{"compound": "a-SiO2 (1.4 free OH nm⁻²)", "system": "etch step (*O)3Si(OH) + H2O(g) → (*O)2Si(OH)2 + *OH (H2O breaking the Si-O back bond, with a neighbouring group of the surface as the proton's relay), scission of the 1.64 Å bond at the Si with starting Si-O bonds of 1.62, 1.64, 1.64 and 1.66 Å, in-plane cell area 1.45 nm²", "method": "RPBE//r2SCAN+rVV10", "remark": "not checked against measurements; one patch of a glass that a learned potential made; one site of one small amorphous model; other bonds change too; the surface is metastable, as it has a lower form", "reaction energy (from the separated reactants to the product) [eV]": -0.04}
{"compound": "gallium antimonide", "system": "oxygen at the antimony position, q = -1, with off-site relaxation of the oxygen atom", "method": "DFT (PBEsol)", "remark": "from a small supercell, whose images affect the defect strongly; the host's gap nearly or wholly closes in this functional; sensitive to a small gap between the defect's levels", "on-site force constant of O (softest direction) [eV/Å²]": 1.8, "on-site force constant of O (intermediate direction) [eV/Å²]": 10.0, "on-site force constant of O (stiffest direction) [eV/Å²]": 12.4}
{"compound": "interstitial O near the SiO2/Si0.5Ge0.5(001) interface, with the Si0.5Ge0.5 strained to Si", "system": "0.8-Å depth in Si0.5Ge0.5 relative to interface 2, 2 Si first neighbours at q = 0 versus 2 at q = -2", "method": "TASK", "remark": "one site in one model; one charge is only metastable; the defect moves or rebonds away from this site; not converged with the cell's size; its depth differs with its charge; the same calculation in HSE06 missed its lab check", "transition level above valence band of Si0.5Ge0.5 (0/-1) [eV]": 3.01, "transition level above valence band of Si0.5Ge0.5 (0/-2) [eV]": 1.81}
{"compound": "monoclinic gallium(III) oxide", "system": "cadmium at the gallium position, BTE-RTA at 300 K, defect density 1e20 cm⁻³, oct. Ga site, defect charge -1, no ph-e scattering", "method": "HSE06 (partly with r2SCAN force constants) + T-matrix and Boltzmann transport", "remark": "the same calculation in r2SCAN missed its lab check on dopants that give free carriers; the defect's scattering is probably a little low", "phonon frequency (below which 50% of the heat is carried) [THz]": 2.1, "phonon mean free path (below which 50% of the heat is carried) [nm]": 71}
{"compound": "all-amorphous HfO2-on-SiO2 stack", "system": "Hf atom (bonded to 5 O at 1.99 to 2.15 Å; 4.9 Å from the defect's centre; 0.8 Å into the amorphous HfO2 from the interface) at interstitial O (charge 0; 0.3 Å into the amorphous HfO2 from the interface) in a stack", "method": "r2SCAN ΔSCF on HSE06 geometries", "remark": "atoms' shifts narrowly missed their lab check; one small model of the interface; a lower structure may be missing; the frozen core made Hf's shifts 21% too large in test molecules", "core-level Hf 4f binding-energy shift (relative to the same atom without the defect) [eV]": 0.00}
{"compound": "Ge(110) with adsorbed H covering the rest of the surface", "system": "band of the rock of BH2 bonded to two Ge (mixed with the twist of BH2 bonded to two Ge; one mode per cell) at the reacting site after the step B2H6(g) → BH3* + BH3(g) (at two bonded surface atoms (bare Ge and bare Ge)), computational cell 1.4 nm² in area", "method": "rev-vdW-DF2", "remark": "the product may have lower forms", "harmonic wavenumber [cm-1]": 590}
{"compound": "polar Pca2₁ phase of ZrO2 with 3.12 cat.% Mg and 6.25 cat.% Ta", "system": "unstressed, one Zr29Ta2MgO64 SQS, uniform polarization inversion, SA-type oxygen displacement across the cation planes, Pbcm structure on the path", "method": "r2SCAN+rVV10", "volume per cation site (at the transition state) [Å³]": 32.81, "computed band gap (at the transition state) [eV]": 4.13}
{"compound": "gaseous Ga(C5Me5)Me", "system": "name: methyl(pentamethylcyclopentadienyl)gallium", "method": "G0W0@ωB97X-D3(BJ)//ωB97X-D3(BJ)", "remark": "not checked against measurements", "binding energy of occupied level 7 (counted from the highest, with levels of like energy grouped) [eV]": 11.6, "binding energy of occupied level 8 (counted from the highest, with levels of like energy grouped) [eV]": 12.4, "binding energy of occupied level 9 (counted from the highest, with levels of like energy grouped) [eV]": 12.8, "binding energy of occupied level 10 (counted from the highest, with levels of like energy grouped) [eV]": 13.2, "binding energy of occupied level 11 (counted from the highest, with levels of like energy grouped) [eV]": 13.5, "binding energy of occupied level 12 (counted from the highest, with levels of like energy grouped) [eV]": 13.8}